Computed values

crystal; symmetry; theory; result
Tl2O3; R-3c; r2SCAN meta-GGA; "elastic modulus c11 220 GPa; elastic modulus c12 141 GPa; elastic modulus c13 92.0 GPa; elastic modulus c33 143 GPa; elastic modulus c44 31.0 GPa; elastic modulus c14 6.0 GPa"
Al4CoNi2; R-3m; r2SCAN meta-GGA; "elastic modulus c11 309 GPa; elastic modulus c12 90.9 GPa; elastic modulus c13 75.8 GPa; elastic modulus c33 301 GPa; elastic modulus c44 108 GPa; elastic modulus c14 -1.0 GPa"
Ca2CuN2Rh; Pmmm; r2SCAN meta-GGA; "elastic modulus c44 33.6 GPa; elastic modulus c55 43.2 GPa; elastic modulus c66 30.7 GPa"
In8Bi3; C2/m; r2SCAN+rVV10; "elastic modulus c11 51.3 GPa; elastic modulus c12 39.3 GPa; elastic modulus c13 34.8 GPa; elastic modulus c22 44.8 GPa; elastic modulus c23 40.8 GPa; elastic modulus c33 57.0 GPa"
AlMo3Nb3Sn; R3; r2SCAN meta-GGA; elastic modulus c15 0.1 GPa
N2S2Sn; C2/m; r2SCAN+rVV10; "elastic modulus c44 4.2 GPa; elastic modulus c55 3.9 GPa; elastic modulus c66 32.7 GPa; elastic modulus c15 0.7 GPa; elastic modulus c25 -1.1 GPa; elastic modulus c35 0.7 GPa"
As2SbSc6Te3; C2/m; r2SCAN meta-GGA; "elastic modulus c11 152 GPa; elastic modulus c12 29.4 GPa; elastic modulus c13 34.9 GPa; elastic modulus c22 135 GPa; elastic modulus c23 57.7 GPa; elastic modulus c33 128 GPa"
AgAuCd2; Fm-3m; r2SCAN meta-GGA; "elastic modulus c11 102 GPa; elastic modulus c12 97.5 GPa; elastic modulus c44 49.8 GPa"
N3SY4; P63/mmc; r2SCAN meta-GGA; "elastic modulus c11 275 GPa; elastic modulus c12 78.8 GPa; elastic modulus c13 75.9 GPa; elastic modulus c33 278 GPa; elastic modulus c44 102 GPa"
Ni2Mn3V(PO4)6; P1; r2SCAN+U; "elastic modulus c24 -9.3 GPa; elastic modulus c25 -6.7 GPa; elastic modulus c26 22.9 GPa; elastic modulus c34 -12.8 GPa; elastic modulus c35 22.6 GPa; elastic modulus c36 3.9 GPa"
AsP2Sb; Cm; r2SCAN+rVV10; "elastic modulus c44 51.6 GPa; elastic modulus c55 9.8 GPa; elastic modulus c66 16.6 GPa; elastic modulus c15 -2.6 GPa; elastic modulus c25 -2.5 GPa; elastic modulus c35 2.8 GPa"
CrCo6Al5; Cmmm; r2SCAN meta-GGA; "elastic modulus c44 149 GPa; elastic modulus c55 153 GPa; elastic modulus c66 52.5 GPa"